## CaTc2Ge2 (I4/mmm)
r2SCAN results
D_calc: 6.88 g/cm³
energy above the convex hull of competing phases: 55 meV atom⁻¹
atomisation energy per atom: 4.82 eV/atom
DOS at E_F: 0.53 per eV per atom

## Sc2HfNi4Ge2Si2 (Immm)
r2SCAN results
magnetic moment: 0.00 μB/atom

## IrPt4Cu9Ga2 (I4/mmm)
r²SCAN+rVV10 results
D_calc: 13.61 g/cm³
energy above the convex hull of competing phases: 71 meV atom⁻¹
atomisation energy per atom: 4.92 eV/atom
DOS at E_F: 0.40 per eV per atom

## Sr3LaAsSe3 (I-43m)
r²SCAN+rVV10 results
shear modulus of elasticity: 33 GPa
Young's modulus: 82 GPa

## Sr12Ga4Al10O32Te (I-4), sodium-for-strontium substitution
derived from HSE06, and from the study of a defect (r²SCAN, against HSE06's band edges, with one trapped carrier's self-interaction removed) results
impurity acceptor level depth, measured from the closest band edge: 1.08 eV

## In8As6Te3 (Cm)
r²SCAN+rVV10 results
D_calc: 5.67 g/cm³
energy above the convex hull of competing phases: 4 meV atom⁻¹
atomisation energy per atom: 3.14 eV/atom

## PtTi35N36 (P4/mmm)
r2SCAN results
D_calc: 5.74 g/cm³
energy above the convex hull of competing phases: 62 meV atom⁻¹
atomisation energy per atom: 6.59 eV/atom
DOS at E_F: 0.40 per eV per atom

## Cu3Al3Si5P8Se4 (I-4)
HSE06 results
theoretical band gap E_g: 1.79 eV

## Cu2ReCl6 (P-3)
r2SCAN results
D_calc: 4.23 g/cm³
energy above the convex hull of competing phases: 39 meV atom⁻¹
atomisation energy per atom: 3.32 eV/atom

## EuAg12Cd5Sn5SiTe12Se12 (C2)
r²SCAN+rVV10 results
remark: the magnetic order is undecided
maximum local magnetic moment: 6.80 μB
μ_0M: 0.06 T
energy change from FM to the most stable non-FM ordering: 0.0 meV per magnetic atom

## Al2C (P63/mmc)
derived from HSE06, and from the study of doping limits (r²SCAN, against HSE06's band edges) results
width of the Fermi-level window between the doping limits: 1.79 eV

## Mg2Al (Fddd)
r2SCAN results
ΔE_f: 0.04 eV/atom